DFT results

## H transfer from adsorbed H2O to adsorbed acac, giving Hacac* + OH*, on Mo(111), Hacac: acetylacetone (enol), acac: acetylacetonate
optB88-vdW//rev-vdW-DF2 results
remark: not checked against measurements
reaction energy (each species adsorbed separately): -0.01 eV

## clean Cu(111) surface, reaction SiMe3(NHSiMe3) → C6H18NSi2* + H* (by C-H scission; SiMe3(NHSiMe3) = hexamethyldisilazane), 0.88 nm² cell
RPBE//r²SCAN+rVV10 results
remark: not checked against measurements
reaction energy (from the separated reactants to the adsorbed products): 1.64 eV

## elementary step SiH3Cl* + * → SiH3* + Cl* on CoSi2(111) with Si termination
optB88-vdW//rev-vdW-DF2 results
remark: not checked against measurements
reaction energy (each species adsorbed separately): -0.62 eV

## Si(100)-(2×1), with one F on each dimer atom, etch step (*Ge)SiF3 → *GeF + SiF2(g) (SiF2 leaving; once the site has reacted with 2 F2; Ge in place of two of the site's Si neighbours), 1.18 nm² cell
HSE06-D3(BJ)//r²SCAN+rVV10 results
remark: r2SCAN+rVV10 missed its lab check on desorption; other bonds change too
reaction energy (to the separated products): 3.39 eV

## dried amorphous SiO2, with strained, exposed Si and 1.4 free OH per nm², reaction HfCl4 → HfCl3* + Cl* (opening one of the surface's Si-O bonds), 1.45 nm² cell
rev-vdW-DF2//r²SCAN+rVV10 results
remark: not checked against measurements; one patch of a glass that a learned potential made; the slab has a lower form
reaction energy (from the separated reactants to the adsorbed products): -2.61 eV

## reaction RuCp(CO)* → Ru(Cp)* + CO* on Ru(0001)
rev-vdW-DF2 results
remark: this method puts whole depositions too far uphill
reaction energy (each species adsorbed separately): -0.03 eV

## reaction TiBr4* + AlI2* → AlBrI2* + TiBr3* on the Al-terminated Al3Ti(110) surface
rev-vdW-DF2 results
remark: this method puts whole depositions too far uphill; the program warned about an electronic state
reaction energy (each species adsorbed separately): 0.14 eV

## reaction RhCl(PF3)2* + Si* → Rh(PF3)2* + SiCl* on Si-terminated MnP-type RhSi(011) (axes b < a < c)
rev-vdW-DF2 results
remark: this method puts whole depositions too far uphill
reaction energy (each species adsorbed separately): -0.24 eV

## the reaction Ti(NH)Br3* → Ti(NH)Br2* + Br* on N/Ti-terminated TiN(100)
optB88-vdW//rev-vdW-DF2 results
remark: this method puts whole depositions too far uphill
reaction energy (each species adsorbed separately): 0.46 eV

## adsorbate-free Si(001)-(2×1) strained biaxially by −3.0% in the surface plane, reaction Sb (adatom) + Si (top layer) → Sb (top layer) + Si (adatom) (an adatom's exchange into the top layer), 2.22 nm² cell
HSE06-D3(BJ)//r²SCAN+rVV10 results
remark: not checked against measurements
reaction energy: -0.09 eV

## Al(N(CH3)2)2(MeC(NMe)2)* dissociation to Al(N(CH3)2)(MeC(NMe)2)* + N(CH3)2* on Al/Sc-terminated Al3Sc(111), Me-amd: N,N'-dimethylacetamidinate
r²SCAN+rVV10//rev-vdW-DF2 results
remark: this method puts whole depositions too far uphill
reaction energy (each species adsorbed separately): -0.41 eV

## surface reaction AlH2(CH2CHCH2)_ads → AlH(CH2CHCH2)_ads + H_ads on RhAl(110), Al/Rh termination
optB88-vdW//rev-vdW-DF2 results
remark: this method puts whole depositions too far uphill
reaction energy (each species adsorbed separately): -0.13 eV

## reaction HMe-amd* → Me-amd* + H* on Al-terminated RuAl(100), HMe-amd: N,N'-dimethylacetamidine, Me-amd: N,N'-dimethylacetamidinate
optB88-vdW//rev-vdW-DF2 results
remark: not checked against measurements
reaction energy (each species adsorbed separately): -0.75 eV

## reaction Ti(CH3CH(CH3)O)3* → Ti(CH3CH(CH3)O)2* + CH3CH(CH3)O* on Al-terminated γ-TiAl(110)
rev-vdW-DF2 results
remark: this method puts whole depositions too far uphill
reaction energy (each species adsorbed separately): 0.49 eV

## *WOF → *WO + *F over W(110)
optB88-vdW//rev-vdW-DF2 results
remark: this method puts whole depositions too far uphill
reaction energy (each species adsorbed separately): 1.05 eV

## cleavage of hydrogen from surface-bound N(CH3)3, with CH3N(CH2)CH3 and H both staying adsorbed, on θ-CuAl2(001) terminated by aluminum
optB88-vdW//rev-vdW-DF2 results
remark: not checked against measurements
reaction energy (each species adsorbed separately): 0.12 eV

## otherwise H-passivated 4H-SiC(000-1) surface with bilayer-high steps, reaction CH3* → CH2* + H* (decomposition of an adsorbed fragment; the group's H moves to a surface Si atom that is two bonds from its site) at two neighbouring atoms of a step's edge (Si-CH3 and bare Si), 2.62 nm² cell
ωB97M-V//r²SCAN+rVV10 results
remark: not checked against measurements
reaction energy: 0.40 eV

## reaction cyclo[CCHCHCHCHCH]* → CHCHCHCHCHC* on Si-terminated C49-TiSi2(021) (axes a < c < b)
optB88-vdW//rev-vdW-DF2 results
remark: not checked against measurements
reaction energy (each species adsorbed separately): 0.48 eV

## Cu2O(100) with 5.6×10¹⁴ cm⁻² bridging OH (copper native oxide model), reaction [C5H7O2]* + HfCl4 → Cl* + [C5H7O2]HfCl3* at a full inhibitor layer of acetylacetone (enol) (bound by Hacac + OH* → C5H7O2* + H2O; 2.8 per nm²), 1.43 nm² cell
r²SCAN+rVV10 results
remark: not checked against measurements; a product has no bond to the surface, and might desorb; other bonds change too
reaction energy (from the separated reactants to the adsorbed products): -1.12 eV

## Rh(111) with a terrace F coverage of 4.0 nm⁻², etch step *RhF + *F → RhF2(g) (the Rh is an adatom, and takes F from the terrace), 0.99 nm² cell
RPBE//r²SCAN+rVV10 results
remark: not checked against measurements; its electronic state is in doubt; r2SCAN+rVV10's magnetism here may be an artefact
reaction energy (to the adsorbed products, before desorption): -0.19 eV
reaction energy (to the adsorbed product in its lowest form found): -0.31 eV

## the reaction Ta(CH3)2(NH2)Cl2* + H* → Ta(CH3)(NH2)Cl2* + CH4* on N-terminated ε-TaN(10-11)
optB88-vdW//rev-vdW-DF2 results
remark: this method puts whole depositions too far uphill
reaction energy (each species adsorbed separately): -0.13 eV

## surface reaction SiHCl_ads → SiCl_ads + H_ads on Ti5Si3(0001), Si/Ti termination
RPBE//rev-vdW-DF2 results
remark: not checked against measurements; the program warned about an electronic state; its magnetic state may differ from rev-vdW-DF2's
reaction energy (each species adsorbed separately): -0.45 eV

## the reaction CH3CCHC(CH2)O* → CH3CCHCCH2* + O* on Sc/Si-terminated ScSi(010) (axes c < a < b)
rev-vdW-DF2 results
remark: not checked against measurements; the program warned about an electronic state
reaction energy (each species adsorbed separately): -0.49 eV

## surface reaction NH3* + O* → NH2* + OH* on the Si-terminated (112) surface of tetragonal MoSi2
optB88-vdW//rev-vdW-DF2 results
remark: not checked against measurements
reaction energy (each species adsorbed separately): -0.52 eV